Simulation summary

gas-phase dissociative ionization e⁻ + TiF4(py) → TiF3(py) + F⁺ + 2 e⁻, py: pyridine
functional: r2SCAN-D4//ωB97X-D3(BJ)
remark: not checked against measurements
Eth (thermochemical, 0 K): 23.15 eV

orthorhombic TiSi [Pnma], silicon-on-titanium-site plus titanium monovacancy pair
functional: r2SCAN meta-GGA
remark: this method missed its lab check on diffusion in compounds; its lowest form is 2 × Ti vacancy plus Si interstitial; a lower path may exist; uses lower magnetic states in which it wasn't relaxed
Em (∥ a): 3.35 eV
total activation enthalpy of diffusion along [100], ΔHf + ΔHm, at stoichiometry and 300 °C: 9.05 eV
transition-state energy for migration along the a axis, referenced to the unreconstructed defect: 3.32 eV
activation energy for migration along [010]: 2.48 eV
Qb (formation plus migration), stoichiometric composition at 300 °C: 8.18 eV
migration energy along b, referenced to the lowest-energy metastable state on the migration path: 2.40 eV

cubic Al [Fm-3m], interstitial O paired with F sitting off-centre in the Al vacancy, 108-site cell, pair separation 2.33 Å, 2 common host neighbours, F with 3 and O with 4 Al neighbours
functional: r2SCAN meta-GGA
remark: not checked against measurements; may include binding to the vacancy beside F; the interaction reaches far, so further shells and periodic images may matter
binding energy (positive for attraction): 0.353 eV

the aqueous conversion of [CeCl(H2O)7]³⁺ (square antiprismatic, singlet) to [CeCl(H2O)8]³⁺ (tricapped trigonal prismatic, singlet), balanced by liquid water
functional: ωB97M-V/SMD//B3LYP-D4 with no outer waters
remark: not checked against measurements
Gibbs energy change under standard-state conditions at 25 °C: -1.7 kJ mol⁻¹

a-Al2O3 (7.2 OH/nm²), Ta atom (bonded to 5 Cl, and to O of the surface) of intact adsorbed TaCl5, surface concentration Γ = 0.90 nm⁻²
functional: PBEsol ΔSCF on r2SCAN+rVV10 geometries
remark: its lab check passed, but had no case like this; one small patch, and a learned potential made the glass; the surface is metastable, as it has a lower form; its calibration, in a metal, may not carry over; a bond of the surface opens; less sure for a transition metal in a compound
Ta 4f7/2 binding energy (referenced to the vacuum level of the adsorbate-free surface, calibrated to one measured line): 30.61 eV

clean Mo(110), reaction Mo(NtBu)2(NMe2)2 → Mo(NtBu)(NMe2)2* + NtBu* (Mo(NtBu)2(NMe2)2 = bis(tert-butylimido)bis(dimethylamido)molybdenum) at a full inhibitor layer of butanethiol (bound by BuSH → C4H9S* + ½ H2; 5.9 per nm²), less one molecule per cell,, 1.54 nm² periodic slab model
functional: rev-vdW-DF2//r2SCAN+rVV10
remark: not checked against measurements; a surface atom is drawn up, over an unknown barrier; from a constrained structure, not a true saddle; its electronic state is in doubt
transition-state level, with the zero of energy at the separated reactants: 6.15 eV
ETS − EIS, with the adsorbed state as initial state (IS): 6.83 eV
ΔETS, inhibited minus uninhibited surface, each at its best site: 10.36 eV

monoclinic ZnGaInO4 [P2/m], O vacancy paired with an In vacancy, ordered-cation model, In site coordinated by 6 O at 2.19 Å on average and O site by 3 In and 1 Zn at 2.12 Å on average, total magnetization 1 μB (q = 0) and 0 μB (q = -1)
functional: HISS
remark: such values missed their lab check
vertical emission energy for radiative capture of an electron by the defect in charge state 0: 0.98 eV
vertical defect-to-conduction-band transition energy, initial charge -1: 3.61 eV
vertical emission energy for radiative capture of a hole by the defect in charge state -1: 0.43 eV
vertical absorption energy for exciting a valence band electron to the defect at charge 0: 3.07 eV

polar orthorhombic (Pca21) Hf0.5Zr0.5O2 with Ca on 3.12% of the cation sites and compensating vacancies on 1.56% of the O sites, (001) layer under equibiaxial strain of -2%, one Zr16Hf15CaO63 special quasi-random cell, domain-wall-free switching with interchange of spacer and polar sublayers
functional: HSE06 on r2SCAN+rVV10 geometries
theoretical energy band gap (at the transition state): 5.41 eV

Si dangling bond back-bonded to three Si atoms near the Al2O3/Si(001) interface, 0.6 Å above the lower Si(001)/Al2O3 interface, in the Si, interface 2
functional: TASK
remark: one site in one model; shallow levels aren't counted
most stable defect charge state with the Fermi energy at the top of the silicon valence band: 0.00 e
q at EF = E_CBM of Si: -1 e

gas-phase negative ion formation via e⁻ + H2NCH2CH2NH2 → NH2CH2CH2NH + H⁻, parent molecule: ethylenediamine
functional: B2GP-PLYP-D3(BJ)//ωB97X-D3(BJ)
remark: not checked against measurements
Eth (thermochemical, 0 K): 3.61 eV

amorphous Ga-Zn mixed oxide with a molar Ga-to-Zn ratio of 2:1, O atom (bonded to 1 Ga and 2 Zn; 3.15 Å from the defect) at interstitial H (charge -1; as H on metal; nearest metals Zn at 1.6 Å, Zn at 1.7 Å, Zn at 2.4 Å, Zn at 2.8 Å and Ga at 3.5 Å)
functional: r2SCAN meta-GGA
remark: not checked against measurements; a learned potential made the glass; usually not the lowest form at this charge; includes a lasting rearrangement of the glass; without the cell's charged background, about 0.2 eV higher per unit of positive charge; with the core hole its sign may differ
initial-state ΔBE(O 1s) vs. the O mean in the defect-free film: -0.18 eV
initial-state contribution to the O 1s binding energy shift, referenced to the same atom with no defect present: 0.02 eV

polar orthorhombic (Pca21) ZrO2 with Mg on 3.12% of the cation sites and compensating vacancies on 1.56% of the O sites, (111) layer under equibiaxial strain of -1%, one Zr31MgO63 special quasi-random cell, domain-wall-free switching with interchange of spacer and polar sublayers
functional: r2SCAN+rVV10
cell volume per cation at the saddle point: 33.75 Å3
theoretical energy band gap (at the transition state): 4.22 eV